C14H16Cl2N2O6 [P-1], at 1.5 GPa by r2SCAN+D3(BJ) → calculated smallest valence-to-conduction band gap at the same k-point 1.620 eV
ordered In0.25Al0.5Ga0.25P0.75As0.25 [Pm] by B3LYP → calculated smallest valence-to-conduction band gap at the same k-point 2.601 eV
BiPbRb [P6_3mc], +2% biaxial strain in the (11-20) plane by HSE06 hybrid DFT → calculated smallest valence-to-conduction band gap at the same k-point 0.531 eV, strain energy Es 3.187 meV atom⁻¹, average in-plane normal stress (+ tensile, − compressive) 0.611 GPa
Ag2HfO6Te [Fm-3m] by HSE06 hybrid DFT → calculated smallest valence-to-conduction band gap at the same k-point 3.751 eV, directional harmonic mean hole mass ⟨1/mh*⟩⁻¹ 1.650 m_0
PbS3Zr [Pm-3m] by HSE06 hybrid DFT → calculated smallest valence-to-conduction band gap at the same k-point 1.659 eV, 50th-percentile optical transition energy 3.843 eV
AsBiS3 [R3m], on the lattice of BiAsSe3 by HISS+SOC → calculated smallest valence-to-conduction band gap at the same k-point 1.358 eV
AsNa6PS8 [Pm], -2% uniaxial strain along [001] by PBE0 → calculated smallest valence-to-conduction band gap at the same k-point 4.224 eV
ordered Hf0.25Zr0.75S2 [C2/m], +1.8% shear strain between [010] and [100] by HSE06@PBE → calculated smallest valence-to-conduction band gap at the same k-point 1.952 eV
ordered K0.4Na0.6Br [C2/m] by HLE17 → calculated smallest valence-to-conduction band gap at the same k-point 5.599 eV
gallium(III) selenide [P6_1], on the lattice of Ga2S3 by HSE06 hybrid DFT → calculated smallest valence-to-conduction band gap at the same k-point 2.092 eV; vs experiment: unstrained Ga2Se3 (α, sphalerite, F-43m): smallest direct gap = 2.1 eV
9R-barium metasilicate by r2SCAN meta-GGA → calculated smallest valence-to-conduction band gap at the same k-point 4.532 eV
CN2OSe2 [P2_12_12_1] by DFT-LDA → calculated smallest valence-to-conduction band gap at the same k-point 1.496 eV